Calculated properties

## near-interface O vacancy in a-SiO2/β-Ga2O3(-201), 1.3 Å into the amorphous SiO2 from interface 2, at a site bonded to 2 Si
TASK results
remark: one site in one model; the same calculation in HSE06 missed its lab check
U_eff (q = +1): -1.36 eV

## hydroxylated monoclinic ZrO2(-111), with 4.5 bridging OH per nm², band of the symmetric Hf-O stretch of O bonded to Hf and Zr (mixed with the Zr-O stretch of O bonded to Hf and Zr; antisymmetric Zr-O stretch of O bonded to Hf and three Zr; one mode per cell) at the reacting site after the step O-H* + O-HfCl3* → (O)2HfCl2* + HCl (earlier: HfCl4 binds at O-H and loses Cl as HCl), 1.3 nm² cell
rev-vdW-DF2 results
remark: such values missed their lab check in r2SCAN+rVV10; the product may have lower forms
ω_harm: 597 cm^-1

## rhombohedral LAO [R-3c], scandium replacing aluminum (ScAl), in its lowest form at each charge
HSE06 results
remark: rough, as the host's stress is far from linear; not checked against measurements
relaxation volume in charge state +1 with the Fermi level at the valence band maximum: 13.4 Å^3
Ω_rel for q = +1 with EF at the conduction-band minimum: 11.9 Å^3

## amorphous oxide of In and Zn in the atomic ratio 1:2, Zn atom (bonded to 5 O; 2.45 Å from the defect) at interstitial H (charge +1; as a hydroxyl; nearest metals Zn at 2.4 Å, Zn at 2.5 Å, Zn at 2.6 Å, In at 2.7 Å and Zn at 3.0 Å)
LAK on r2SCAN geometries results
remark: such values missed their lab check; a learned potential made the glass
⁶⁷Zn NQCC (C_Q): 17.3 MHz

## monoclinic HfO2 [P21/c], S on O's site next to a vacancy of Hf, charge -1, spin 1/2, on the O site with 3 Hf at a mean 2.08 Å, about C1 symmetry, nucleus: Hf with 6 O at 1.96 to 2.24 Å and 1 S at 2.77 Å, 2.77 Å from the atom with the most spin
r2SCAN on HSE06 geometries results
remark: this charge is never the stable one; the isotropic part lacks core polarization
¹⁷⁷Hf Fermi contact hyperfine interaction: 3.56 MHz
dipolar ¹⁷⁷Hf hyperfine coupling constant T (A∥ = a_iso + 2T): 0.57 MHz

## shorted metal/ferroelectric/metal capacitor with a tetragonal BaTiO3 (001) film (space group P4mm) between a SrO-ended SrRuO3(001) bottom contact and a Pt(001) top contact, 17 cation planes thick, ending in TiO2, cubic perovskite SrRuO3 and fcc Pt strained to fit the film, abrupt single-domain model, polarized away from the top interface, planes counted from the interface that the polarization points away from
r2SCAN+rVV10 results
remark: not checked against measurements
out-of-plane polar off-centering of cations relative to anions in cation plane 7: 0.13 angstrom
out-of-plane polar off-centering of cations relative to anions in cation plane 8: 0.12 angstrom
out-of-plane polar off-centering of cations relative to anions in cation plane 9: 0.13 angstrom
out-of-plane polar off-centering of cations relative to anions in cation plane 10: 0.12 angstrom
out-of-plane polar off-centering of cations relative to anions in cation plane 11: 0.13 angstrom
out-of-plane polar off-centering of cations relative to anions in cation plane 12: 0.12 angstrom

## m-ZrO2 (-111) slab in vacuum (P21/c, 6 cation layers), bare, doped with 2 Nd for Zr and 1 O vacancy per 44 Å² cell, dopants in the second cation layer
LDA on r2SCAN+rVV10 geometries results
remark: the same calculation in r2SCAN+rVV10 missed its lab check; includes a move of the O vacancy to the surface
E_seg (vs. film center, < 0 favorable): -0.528 eV per Nd

## rock salt magnesia, lithium–hydrogen complex (Li(Mg)–H(i)), charge 0, Cs symmetry, local vibrational mode: the highest of 2, mainly a stretch of O-H
r2SCAN results
fraction of the mode's kinetic energy localized on the defect's H atom: 0.94
squared amplitude of the normalised mass-weighted eigenvector on one O atom at a distance of 0.97 Å from the defect H: 0.06
tilt of the defect H atom's oscillation direction away from ⟨110⟩: 21 °

## bare TiN(100), surface Ti atom (bonded to 5 N, and to C of the adsorbate; 0.1 Å below the adsorbate-free surface's top heavy atom; one of 2 alike) beside intact adsorbed BMe3, coverage 0.86 per nm²
r2SCAN ΔSCF on r2SCAN+rVV10 geometries results
remark: its lab check passed, but had no case like this; its calibration, in a metal, may not carry over
Ti 2p3/2 core-level binding energy relative to EF (calibrated against one experimental peak): 454.78 eV

## aqueous conversion of [Co(C6H12NO4)(H2O)2]⁺ (distorted octahedral, quartet, ligand bound by 2 alcohol OH, 1 amine N and 1 carboxyl O, protonated at coordinated alcohol O ×2) to [Co(C6H12NO4)(H2O)3]⁺ (octahedral, quartet, ligand bound by 1 alcohol OH, 1 amine N and 1 carboxyl O, protonated at alcohol O and coordinated alcohol O), balanced by liquid water; ligand, in any protonation state: bicinate
PBE0-D3(BJ)/SMD//B3LYP-D4 with no outer waters results
remark: not checked against measurements
ΔG°(25 °C): 20.5 kJ/mol

## W substituting for Al at the coincidence interface of Al-terminated θ-CuAl2(001) with Ti(0001), substituting on the most open Al site, one solute atom per 1.08 nm², matched at 3:15 surface cells, rotated by 15°, Ti strained by 0.1% and -3.6%
r2SCAN results
remark: not checked against measurements; an idealized interface, with no sites tried inside the Ti; the partner has distorted; the host has moments that may be an artifact; the interface was relaxed in a higher electronic state
segregation energy relative to a substitutional site in bulk CuAl2 (negative = favorable segregation): -0.13 eV

## HZO [Pc], fluorine–magnesium complex (FO–MgHf), polar orthorhombic phase, Hf and Zr in alternate (001) planes, charge 0, spin 1/2, on the O site with 1 Hf and 2 Zr at a mean 2.11 Å, about C1 symmetry, nucleus: F with 2 Zr at 2.11 to 2.25 Å and 1 Mg at 2.28 Å, part of the defect, 3.03 Å from the atom with the most spin
r2SCAN on HSE06 geometries results
remark: this charge is never the stable one; in a test radical the isotropic part was over 25% off the all-electron value
¹⁹F isotropic hyperfine interaction A_iso: -2.11 MHz
anisotropic ¹⁹F hyperfine constant b (A∥ = a + 2b): 4.07 MHz

## (111) face of bare rhodium, ordered monolayer of the thiol C12H23F3S (R-SH → RS* + ½ H2, R = 12,12,12-trifluorododecyl), 3.22 molecules per nm², 1 per cell
optB88-vdW on rev-vdW-DF2 geometries results
remark: not checked against measurements
monolayer formation energy per molecule from the uncoated substrate and the vapor (negative values favorable): -3.36 eV

## H_i close to the Si(110)–SiO2 boundary, 3.0 Å into the amorphous SiO2 from interface 2, bonded to 1 O at charge +1, bonded to 1 Si at charge -1, Fermi level at the VBM of Si, against H2 molecules
r2SCAN results
remark: one site in one model; not checked against measurements
formation energy of the +1 charge state: 0.74 eV

## reaction Al(acac)I2* → Al(acac)I* + I* on Al-terminated Ni2Al3(10-11), acac: acetylacetonate
harmonic transition-state theory on RPBE//rev-vdW-DF2 results
remark: no saddle, as the path falls straight to the products
log10 of the rate constant of the forward reaction in s⁻¹ at 200 °C: 12.3
log10 of the rate constant of the forward reaction in s⁻¹ at 300 °C: 12.3
log10 of the rate constant of the forward reaction in s⁻¹ at 400 °C: 12.3
base-10 logarithm of the per-site reverse rate constant in s⁻¹ at 300 °C and unit coverages: 6.4
log₁₀ of the surface reaction probability per collision from the gas phase at 300 °C: -0.2

## (Mg, V)-codoped w-AlN with Mg on 25% and V on 12.5% of cation sites, stress-free, one quasi-random Al30Mg12V6N48 cell, lowest unconstrained path found for polarization reversal in 48 formula units
PBEsol results
remark: not checked against measurements
ΔEsw (switching barrier): 65.2 meV per formula unit

## diamond-cubic Ge [Fd-3m], Al on Ge's site next to S on Ge's site, net spin 0 μB at charge +1 and 1 μB at charge 0
HISS results
remark: such values missed their lab check
photoluminescence linewidth at 0 K for recombination of a conduction-band electron with the defect in charge state +1: 0.06 eV
PL band width W(0 K) for hole capture by the 0 state: 0.07 eV

## adsorbate-free rutile SnO2(110), etch step Br2(g) → Br (on 1 O) + Br (on 1 Sn) (Br2 breaking its Br-Br bond), 1.29 nm² cell
HSE06-D3(BJ)//r2SCAN+rVV10 results
remark: may be too low, as electrons may enter the slab's coarsely sampled conduction band; sensitive to the slab's thickness
calculated thin-slab energy gap at the reaction saddle point, taking surface states into account: 1.06 eV

## amorphous oxide of Ga and Zn in the atomic ratio 1:1, O atom (bonded to 3 Ga and 1 Zn at 1.91 to 2.04 Å), defect-free, quenched sample 3
LAK on r2SCAN geometries results
remark: such values missed their lab check; a learned potential made the glass
nuclear quadrupole coupling constant C_Q of ¹⁷O: 1.04 MHz

## wurtzite gallium(III) nitride, magnesium–manganese complex (MgGa–MnGa), charge +1, spin 1, about Cs symmetry, nucleus: Ga with 4 N at 1.92 to 2.03 Å, 3.2 Å from the atom with the most spin, mean of 2 alike
DD-PBE0 on HSE06 geometries results
⁶⁹Ga quadrupole coupling constant: 24.8 MHz
spin density integrated over the atom's Voronoi cell: 0.008 electrons

## (2×2)-O_fcc/Ir(111) at θ_O = 0.25, Cl atom (bonded to Al) of intact adsorbed AlMeCl2, coverage 0.98 per nm²
PBEsol ΔSCF on r2SCAN+rVV10 geometries results
remark: not checked against measurements; at best metastable, as a reacted form is lower
core-level Cl 2p3/2 binding-energy shift (relative to Cl bonded to Al in gaseous AlMeCl2, after adding the adsorbate-free surface's work function): -2.12 eV

## InP (110) surface, no adsorbates, etch step CH3F(g) → CH3 (on 1 P) + F (on 1 In) (CH3F breaking its C-F bond), 1.47 nm² cell
transition-state theory on r2SCAN+rVV10 results
remark: not checked against measurements
base-10 logarithm of the forward rate per unoccupied site in s⁻¹, from the gas at 1 Torr, 25 °C: -1.2
base-10 logarithm of the forward rate per unoccupied site in s⁻¹, from the gas at 1 Torr, 250 °C: 0.1
base-10 logarithm of the forward rate per unoccupied site in s⁻¹, from the gas at 1 Torr, 600 °C: 1.0
lg(k/s⁻¹) at 25 °C, reactant already adsorbed: 1.3
lg(k/s⁻¹) at 250 °C, reactant already adsorbed: 5.7
lg(k/s⁻¹) at 600 °C, reactant already adsorbed: 8.0

## Zn-doped polar orthorhombic Hf0.5Zr0.5O2 (Pca2₁) with Zn on 3.12% of cation sites and charge-compensating vacancies on 1.56% of O sites, (111) film at 0% biaxial strain, one quasi-random Zr16Hf15ZnO63 cell, uniform polarization reversal through the tetragonal structure
r2SCAN results
remark: the same calculation in r2SCAN+rVV10 missed its lab check; real films switch at far lower fields
intrinsic Ec from the steepest slope of the path (forward): 11.1 MV/cm
Ec,int from the path's maximum slope, backward direction: 10.5 MV/cm

## α-Al2O3 [R-3c], La on Al's site next to interstitial O, charge +2, spin 1, about C1 symmetry, nucleus: O with 3 Al at 1.88 to 2.01 Å and 1 O at 2.10 Å, with the most spin
HSE06 results
¹⁷O A_iso: -29.7 MHz
¹⁷O anisotropic hfi parameter (A∥ − a)/2: -46.6 MHz
oxygen-17 quadrupole coupling constant (QCC): -9.47 MHz
quadrupole asymmetry parameter: 0.35
spin density integrated over the atom's Voronoi cell: 0.569 electrons
s-projected spin magnetization within the atom's PAW sphere: 0.011 electrons

## perovskite CaTiO3:Na,Ta (1 Na_Ca + 1 Ta_Ti per 8 f.u.), one quasi-random cell, stress-free, space group P1, pseudocubic axes a ≤ b ≤ c
LDA results
remark: the same calculation in r2SCAN+rVV10 missed its lab check; the perovskite cell's tilts and polarity may come from its cation order; the cell is polar, so this may be a frozen ferroelectric's response
frequency of the soft mode polarized along a: 85 cm^-1
ω_soft (E ∥ b): 62 cm^-1
soft phonon frequency for polarization along c: 133 cm^-1
fractional soft-mode contribution to ε_ion along a: 0.11
fraction of the b-axis ionic permittivity due to the soft mode: 0.51
relative weight of the soft mode in the phonon part of the permittivity (E ∥ c): 0.16

## surface reaction COH_ads → CO_ads + H_ads on tetragonal MoSi2(110) terminated by both Mo and Si atoms
optB88-vdW//rev-vdW-DF2 results
remark: not checked against measurements
reaction energy E_rxn, non-interacting separate adsorbates: -0.85 eV

## niobium trialuminide [I4/mmm], molybdenum replacing aluminum (MoAl), the lowest of the inequivalent sites
RPBE on r2SCAN geometries results
remark: not checked against measurements
dissolution energy of Mo with elemental bulk Mo and Al as reference states: 1.94 eV

## OH-terminated β-Ga2O3(010) with 5.8 terminal OH/nm² plus 5.8 bridging OH/nm², reaction O-H* + Zr(NMe2)4 → O-Zr(NMe2)3* + HNMe2 (first ligand exchange), 1.37 nm² cell
RPBE//r2SCAN+rVV10 results
remark: not checked against measurements; a surface atom is also pulled from its site; other bonds change too
ΔE_rxn from the separated reactants to the separated products: -0.09 eV
desorption energy of the gaseous product: -0.19 eV

## amorphous oxide of In and Zn in the atomic ratio 2:1, O atom (of a hydroxyl; neighbours In at 2.21 Å (which has 6 O), In at 2.23 Å (5 O); H at 0.986 Å; 0.99 Å from the defect) at an O vacancy holding two H (charge +2; as one H on metal and a hydroxyl; the missing O was bonded to 4 In; nearest metals In at 1.9 Å, In at 2.0 Å, In at 2.4 Å, In at 2.6 Å and In at 3.3 Å)
LAK ΔSCF on r2SCAN geometries results
remark: a learned potential made the glass; includes a lasting rearrangement of the glass; without the cell's charged background, about 0.2 eV higher per unit of positive charge
O 1s core-level binding energy shift relative to the O average in the defect-free film: 1.43 eV

## gaseous Rh(CO)2, name: dicarbonylrhodium
binary-encounter-Bethe (BEB) theory on G0W0 levels//ωB97X-D3(BJ) results
remark: not checked against measurements
σ_ion (total, electron impact, 70 eV): 13.0 Å²
σ_ion (total, electron impact, 100 eV): 13.0 Å²
σ_ion (total, electron impact, 200 eV): 10.8 Å²
σ_ion (total, electron impact, 500 eV): 6.67 Å²
σ_ion (total, electron impact, 1000 eV): 4.12 Å²

## Al(N(CH3)2)2(Me-amd) adsorbed on Al/Cu-terminated θ-CuAl2(101), Me-amd: N,N'-dimethylacetamidinate
rev-vdW-DF2 results
shortest interfacial Al–Cu bond, adsorbate Al to surface Cu: 2.34 angstrom
shortest Al(adsorbate)–Al(surface) bond length: 2.92 angstrom
shortest interfacial N–Al bond, adsorbate N to surface Al: 2.00 angstrom
maximum Al-N bond length within the adsorbate: 1.97 angstrom
maximum C-N bond length within the adsorbate: 1.49 angstrom
intra-adsorbate C–C bond length: 1.51 angstrom

## one V atom on free-standing monolayer GaS with one S vacancy in the upper face
HSE06+rVV10 on r2SCAN+rVV10 geometries results
remark: not checked against measurements
permeation barrier across the sheet, referenced to the lowest-energy site: 2.57 eV